crystal & case & theory & remark & result \\
\hline
gaseous W(CO)2(PH3) & name: dicarbonyl(phosphine)tungsten & G0W0@ωB97X-D3(BJ)//ωB97X-D3(BJ) & not checked against measurements & binding energy of occupied level 1 (counted from the highest, with levels of like energy grouped) 7.1 eV; binding energy of occupied level 2 (counted from the highest, with levels of like energy grouped) 7.2 eV; binding energy of occupied level 3 (counted from the highest, with levels of like energy grouped) 7.5 eV; binding energy of occupied level 4 (counted from the highest, with levels of like energy grouped) 11.7 eV; binding energy of occupied level 5 (counted from the highest, with levels of like energy grouped) 13.4 eV; binding energy of occupied level 6 (counted from the highest, with levels of like energy grouped) 13.6 eV \\
gaseous TaCl4(dmae) & name: tetrachloro(2-dimethylaminoethoxo)tantalum & G0W0@ωB97X-D3(BJ)//ωB97X-D3(BJ) & not checked against measurements & binding energy of occupied level 1 (counted from the highest, with levels of like energy grouped) 10.4 eV; binding energy of occupied level 2 (counted from the highest, with levels of like energy grouped) 10.7 eV; binding energy of occupied level 3 (counted from the highest, with levels of like energy grouped) 11.0 eV; binding energy of occupied level 4 (counted from the highest, with levels of like energy grouped) 11.0 eV; binding energy of occupied level 5 (counted from the highest, with levels of like energy grouped) 11.1 eV; binding energy of occupied level 6 (counted from the highest, with levels of like energy grouped) 11.4 eV \\
gaseous GaH2Cl & name: chlorodihydridogallium & G0W0@ωB97X-D3(BJ)//ωB97X-D3(BJ) & - & binding energy of occupied level 1 (counted from the highest, with levels of like energy grouped) 11.2 eV \\
gaseous WF4(NH2) & name: amidotetrafluorotungsten & G0W0@ωB97X-D3(BJ)//ωB97X-D3(BJ) & not checked against measurements & binding energy of occupied level 1 (counted from the highest, with levels of like energy grouped) 8.8 eV; binding energy of occupied level 2 (counted from the highest, with levels of like energy grouped) 12.0 eV; binding energy of occupied level 3 (counted from the highest, with levels of like energy grouped) 14.3 eV; binding energy of occupied level 4 (counted from the highest, with levels of like energy grouped) 14.7 eV; binding energy of occupied level 5 (counted from the highest, with levels of like energy grouped) 15.2 eV; binding energy of occupied level 6 (counted from the highest, with levels of like energy grouped) 15.6 eV \\
gaseous Ti(SH)4 & name: tetrakis(sulfanyl)titanium & G0W0@ωB97X-D3(BJ)//ωB97X-D3(BJ) & not checked against measurements & binding energy of occupied level 1 (counted from the highest, with levels of like energy grouped) 10.0 eV; binding energy of occupied level 2 (counted from the highest, with levels of like energy grouped) 10.3 eV; binding energy of occupied level 3 (counted from the highest, with levels of like energy grouped) 10.8 eV; binding energy of occupied level 4 (counted from the highest, with levels of like energy grouped) 11.1 eV; binding energy of occupied level 5 (counted from the highest, with levels of like energy grouped) 11.8 eV; binding energy of occupied level 6 (counted from the highest, with levels of like energy grouped) 14.2 eV \\
gaseous Zn(allyl)2 & name: bis(allyl)zinc & G0W0@ωB97X-D3(BJ)//ωB97X-D3(BJ) & - & binding energy of occupied level 1 (counted from the highest, with levels of like energy grouped) 8.2 eV \\
gaseous SiMe3(tBu) & name: (tert-butyl)trimethylsilane & G0W0@ωB97X-D3(BJ)//ωB97X-D3(BJ) & - & binding energy of occupied level 1 (counted from the highest, with levels of like energy grouped) 9.6 eV; binding energy of occupied level 2 (counted from the highest, with levels of like energy grouped) 10.7 eV; binding energy of occupied level 3 (counted from the highest, with levels of like energy grouped) 11.8 eV; binding energy of occupied level 4 (counted from the highest, with levels of like energy grouped) 12.9 eV; binding energy of occupied level 5 (counted from the highest, with levels of like energy grouped) 13.4 eV; binding energy of occupied level 6 (counted from the highest, with levels of like energy grouped) 13.8 eV \\
gaseous AsMe2(OSiMe3) & name: dimethyl(trimethylsiloxy)arsine & G0W0@ωB97X-D3(BJ)//ωB97X-D3(BJ) & - & binding energy of occupied level 1 (counted from the highest, with levels of like energy grouped) 8.8 eV; binding energy of occupied level 2 (counted from the highest, with levels of like energy grouped) 10.0 eV; binding energy of occupied level 3 (counted from the highest, with levels of like energy grouped) 10.7 eV; binding energy of occupied level 4 (counted from the highest, with levels of like energy grouped) 11.1 eV; binding energy of occupied level 5 (counted from the highest, with levels of like energy grouped) 12.4 eV; binding energy of occupied level 6 (counted from the highest, with levels of like energy grouped) 12.5 eV \\
gaseous CdI & name: cadmium monoiodide & G0W0@ωB97X-D3(BJ)//ωB97X-D3(BJ) & not checked against measurements & binding energy of occupied level 1 (counted from the highest, with levels of like energy grouped) 8.1 eV; binding energy of occupied level 2 (counted from the highest, with levels of like energy grouped) 9.4 eV; binding energy of occupied level 3 (counted from the highest, with levels of like energy grouped) 10.6 eV; binding energy of occupied level 4 (counted from the highest, with levels of like energy grouped) 11.4 eV; binding energy of occupied level 5 (counted from the highest, with levels of like energy grouped) 18.5 eV; binding energy of occupied level 6 (counted from the highest, with levels of like energy grouped) 18.7 eV \\
gaseous WI6 & name: tungsten hexaiodide & G0W0@ωB97X-D3(BJ)//ωB97X-D3(BJ) & not checked against measurements & binding energy of occupied level 1 (counted from the highest, with levels of like energy grouped) 8.6 eV; binding energy of occupied level 2 (counted from the highest, with levels of like energy grouped) 9.1 eV; binding energy of occupied level 3 (counted from the highest, with levels of like energy grouped) 9.5 eV; binding energy of occupied level 4 (counted from the highest, with levels of like energy grouped) 11.4 eV; binding energy of occupied level 5 (counted from the highest, with levels of like energy grouped) 12.0 eV; binding energy of occupied level 6 (counted from the highest, with levels of like energy grouped) 12.5 eV \\
gaseous RuCpEt(CO) & name: carbonyl(cyclopentadienyl)(ethyl)ruthenium & G0W0@ωB97X-D3(BJ)//ωB97X-D3(BJ) & not checked against measurements & binding energy of occupied level 1 (counted from the highest, with levels of like energy grouped) 7.6 eV; binding energy of occupied level 2 (counted from the highest, with levels of like energy grouped) 7.6 eV; binding energy of occupied level 3 (counted from the highest, with levels of like energy grouped) 8.4 eV; binding energy of occupied level 4 (counted from the highest, with levels of like energy grouped) 9.0 eV; binding energy of occupied level 5 (counted from the highest, with levels of like energy grouped) 9.7 eV; binding energy of occupied level 6 (counted from the highest, with levels of like energy grouped) 10.3 eV \\
gaseous CF3CF2CH3 & name: 1,1,1,2,2-pentafluoropropane & G0W0@ωB97X-D3(BJ)//ωB97X-D3(BJ) & - & binding energy of occupied level 1 (counted from the highest, with levels of like energy grouped) 13.3 eV; binding energy of occupied level 2 (counted from the highest, with levels of like energy grouped) 14.9 eV; binding energy of occupied level 3 (counted from the highest, with levels of like energy grouped) 15.6 eV; binding energy of occupied level 4 (counted from the highest, with levels of like energy grouped) 15.7 eV; binding energy of occupied level 5 (counted from the highest, with levels of like energy grouped) 16.4 eV; binding energy of occupied level 6 (counted from the highest, with levels of like energy grouped) 16.6 eV \\
gaseous AsH2(NCO) & name: (isocyanato)arsine & G0W0@ωB97X-D3(BJ)//ωB97X-D3(BJ) & - & binding energy of occupied level 1 (counted from the highest, with levels of like energy grouped) 10.2 eV; binding energy of occupied level 2 (counted from the highest, with levels of like energy grouped) 11.0 eV; binding energy of occupied level 3 (counted from the highest, with levels of like energy grouped) 12.6 eV; binding energy of occupied level 4 (counted from the highest, with levels of like energy grouped) 13.9 eV; binding energy of occupied level 5 (counted from the highest, with levels of like energy grouped) 15.6 eV; binding energy of occupied level 6 (counted from the highest, with levels of like energy grouped) 16.1 eV \\
gaseous InH(OMe)2 & name: hydridodimethoxoindium & G0W0@ωB97X-D3(BJ)//ωB97X-D3(BJ) & - & binding energy of occupied level 1 (counted from the highest, with levels of like energy grouped) 9.9 eV \\
gaseous BClBr2 & name: dibromochloroborane & G0W0@ωB97X-D3(BJ)//ωB97X-D3(BJ) & - & binding energy of occupied level 1 (counted from the highest, with levels of like energy grouped) 10.8 eV; binding energy of occupied level 2 (counted from the highest, with levels of like energy grouped) 11.3 eV; binding energy of occupied level 3 (counted from the highest, with levels of like energy grouped) 11.8 eV; binding energy of occupied level 4 (counted from the highest, with levels of like energy grouped) 12.1 eV; binding energy of occupied level 5 (counted from the highest, with levels of like energy grouped) 13.7 eV; binding energy of occupied level 6 (counted from the highest, with levels of like energy grouped) 14.8 eV \\
gaseous MoCp2F2 & name: bis(cyclopentadienyl)difluoromolybdenum & G0W0@ωB97X-D3(BJ)//ωB97X-D3(BJ) & not checked against measurements & binding energy of occupied level 1 (counted from the highest, with levels of like energy grouped) 6.7 eV; binding energy of occupied level 2 (counted from the highest, with levels of like energy grouped) 9.1 eV; binding energy of occupied level 3 (counted from the highest, with levels of like energy grouped) 9.5 eV; binding energy of occupied level 4 (counted from the highest, with levels of like energy grouped) 9.8 eV; binding energy of occupied level 5 (counted from the highest, with levels of like energy grouped) 10.4 eV; binding energy of occupied level 6 (counted from the highest, with levels of like energy grouped) 11.1 eV \\
gaseous SnH2(CO) & name: carbonyldihydridotin & G0W0@ωB97X-D3(BJ)//ωB97X-D3(BJ) & - & binding energy of occupied level 1 (counted from the highest, with levels of like energy grouped) 8.6 eV \\
gaseous GeMe2Et & name: ethyldimethylgermanium & G0W0@ωB97X-D3(BJ)//ωB97X-D3(BJ) & not checked against measurements & binding energy of occupied level 1 (counted from the highest, with levels of like energy grouped) 7.4 eV; binding energy of occupied level 2 (counted from the highest, with levels of like energy grouped) 10.0 eV; binding energy of occupied level 3 (counted from the highest, with levels of like energy grouped) 10.3 eV; binding energy of occupied level 4 (counted from the highest, with levels of like energy grouped) 10.7 eV; binding energy of occupied level 5 (counted from the highest, with levels of like energy grouped) 12.6 eV; binding energy of occupied level 6 (counted from the highest, with levels of like energy grouped) 13.0 eV \\
gaseous PH2(OMe) & name: methoxyphosphine & G0W0@ωB97X-D3(BJ)//ωB97X-D3(BJ) & - & binding energy of occupied level 1 (counted from the highest, with levels of like energy grouped) 10.1 eV; binding energy of occupied level 2 (counted from the highest, with levels of like energy grouped) 11.2 eV; binding energy of occupied level 3 (counted from the highest, with levels of like energy grouped) 12.5 eV; binding energy of occupied level 4 (counted from the highest, with levels of like energy grouped) 13.8 eV; binding energy of occupied level 5 (counted from the highest, with levels of like energy grouped) 16.0 eV; binding energy of occupied level 6 (counted from the highest, with levels of like energy grouped) 16.4 eV \\
gaseous NbF4(NCO) & name: tetrafluoro(isocyanato)niobium & G0W0@ωB97X-D3(BJ)//ωB97X-D3(BJ) & not checked against measurements & binding energy of occupied level 1 (counted from the highest, with levels of like energy grouped) 12.5 eV; binding energy of occupied level 2 (counted from the highest, with levels of like energy grouped) 14.7 eV; binding energy of occupied level 3 (counted from the highest, with levels of like energy grouped) 15.1 eV; binding energy of occupied level 4 (counted from the highest, with levels of like energy grouped) 15.4 eV; binding energy of occupied level 5 (counted from the highest, with levels of like energy grouped) 15.9 eV; binding energy of occupied level 6 (counted from the highest, with levels of like energy grouped) 16.7 eV \\
gaseous CrO2Br2 & name: dibromodioxochromium & G0W0@ωB97X-D3(BJ)//ωB97X-D3(BJ) & not checked against measurements & binding energy of occupied level 1 (counted from the highest, with levels of like energy grouped) 11.0 eV; binding energy of occupied level 2 (counted from the highest, with levels of like energy grouped) 11.2 eV; binding energy of occupied level 3 (counted from the highest, with levels of like energy grouped) 11.5 eV; binding energy of occupied level 4 (counted from the highest, with levels of like energy grouped) 12.1 eV; binding energy of occupied level 5 (counted from the highest, with levels of like energy grouped) 12.8 eV; binding energy of occupied level 6 (counted from the highest, with levels of like energy grouped) 12.9 eV \\
gaseous MeSO3H & name: methanesulfonic acid & G0W0@ωB97X-D3(BJ)//ωB97X-D3(BJ) & - & binding energy of occupied level 1 (counted from the highest, with levels of like energy grouped) 11.9 eV; binding energy of occupied level 2 (counted from the highest, with levels of like energy grouped) 12.4 eV; binding energy of occupied level 3 (counted from the highest, with levels of like energy grouped) 13.1 eV; binding energy of occupied level 4 (counted from the highest, with levels of like energy grouped) 14.0 eV; binding energy of occupied level 5 (counted from the highest, with levels of like energy grouped) 15.4 eV; binding energy of occupied level 6 (counted from the highest, with levels of like energy grouped) 15.9 eV \\
gaseous Al(OEt)2 & name: diethoxoaluminium & G0W0@ωB97X-D3(BJ)//ωB97X-D3(BJ) & not checked against measurements & binding energy of occupied level 1 (counted from the highest, with levels of like energy grouped) 8.3 eV; binding energy of occupied level 2 (counted from the highest, with levels of like energy grouped) 10.4 eV; binding energy of occupied level 3 (counted from the highest, with levels of like energy grouped) 10.9 eV; binding energy of occupied level 4 (counted from the highest, with levels of like energy grouped) 11.3 eV; binding energy of occupied level 5 (counted from the highest, with levels of like energy grouped) 13.4 eV; binding energy of occupied level 6 (counted from the highest, with levels of like energy grouped) 13.7 eV \\
gaseous CuCp(thf) & name: (cyclopentadienyl)(tetrahydrofuran)copper & G0W0@ωB97X-D3(BJ)//ωB97X-D3(BJ) & not checked against measurements & binding energy of occupied level 1 (counted from the highest, with levels of like energy grouped) 6.9 eV; binding energy of occupied level 2 (counted from the highest, with levels of like energy grouped) 8.6 eV; binding energy of occupied level 3 (counted from the highest, with levels of like energy grouped) 8.9 eV; binding energy of occupied level 4 (counted from the highest, with levels of like energy grouped) 9.3 eV; binding energy of occupied level 5 (counted from the highest, with levels of like energy grouped) 11.7 eV; binding energy of occupied level 6 (counted from the highest, with levels of like energy grouped) 12.1 eV \\